First-principles data

crystal & space group & case & theory & remark & result \\
\hline
CoB2O4 (cobalt metaborate) & C2/c, #15 & Sb on the Co site, x_Sb = 25% & r2SCAN & not the ground state & net spin moment of the cell 8 μB; largest spin moment on one atom 2.504 μB \\
CsK2InCl6 & R3 & Se substituting for Cl (site 1 of 2), 1 in 18 & PBEsol & - & net spin moment of the cell 1 μB; largest spin moment on one atom 0.626 μB \\
CaNi3O4 & Pm-3n, #223 & P on the O site, 1 out of 16 & HSE06 & - & net spin moment of the cell 1 μB; largest spin moment on one atom 0.354 μB \\
O8PtS2 & C2/m, #12 & Al on the Pt site, 1 out of 4 & r2SCAN+D3(BJ) & - & net spin moment of the cell 1 μB; largest spin moment on one atom 0.216 μB \\
GeS2 (germanium disulphide) & Fdd2, #43 & In on the Ge site (site 1 of 2), 1 out of 12 & LDA & - & net spin moment of the cell 1 μB; largest spin moment on one atom 0.145 μB \\
AlFe2Mn & I4/mmm, #139 & Bi on the Mn site, 1 out of 8 & LDA & - & net spin moment of the cell 2.011 μB; largest spin moment on one atom 2.101 μB \\
BaFeO6Te & P312, #149 & neutral O-site vacancy, calculated in a cell of 27 atoms & AM05 & doubtful: the moment doesn't fit the electron count, so bands are partly filled on this k-mesh & net spin moment of the cell 6.827 μB; largest spin moment on one atom 2.783 μB \\
CoO4V & Cmcm, #63 & As on the O site (2-fold site), 1 out of 24 & optPBE-vdW & - & net spin moment of the cell 7 μB; largest spin moment on one atom 2.428 μB \\
AsCa2Cs2P & P4mm, #99 & La on the Ca site, 1 out of 8 & optB88-vdW & doubtful & net spin moment of the cell 0.004 μB; largest spin moment on one atom 0.000 μB \\
CoPt3 & Pm-3m, #221 & Ni on the Co site, 1 out of 8 & PBEsol & doubtful & net spin moment of the cell 19.22 μB \\
LiNbO3-type magnesium titanium trioxide & - & Cd on the Ti site, 1 out of 8 & optPBE-vdW & - & net spin moment of the cell 1.999 μB; largest spin moment on one atom 0.257 μB \\
Al2Fe3Si3 & P-1, #2 & Mn on the Al site (13-fold site), 1 out of 8 & LDA & - & net spin moment of the cell 4.008 μB; largest spin moment on one atom 3.260 μB \\
AlGa2In3N6 & P2, #3 & neutral N-site vacancy (next to 2 Ga and 2 In), calculated in a cell of 24 atoms & PBEsol & doubtful: it relaxed to a cell whose proportions differ from the given one's by over 8% & net spin moment of the cell 0.211 μB; largest spin moment on one atom 0.015 μB \\
AlGaMn2Rh2Ti2 & P-4m2, #115 & neutral Ga-site vacancy, calculated in a cell of 32 atoms & PBEsol & - & net spin moment of the cell 10.44 μB; largest spin moment on one atom 2.753 μB \\
B1 cadmium monosulfide & - & Ru on the Cd site, 1 out of 27 & DD-RSH-CAM & doubtful & net spin moment of the cell 0.000 μB; largest spin moment on one atom 0.000 μB \\
CsCl-type iron monoaluminide & - & Hg on the Al site, x_Hg = 12.5% & r2SCAN & - & net spin moment of the cell 17.62 μB; largest spin moment on one atom 2.390 μB \\